Calculated properties

Calculations on AgZnPS3O (space group P1) with HSE06 hybrid DFT yield a mean electron effective mass of 0.31 electron masses.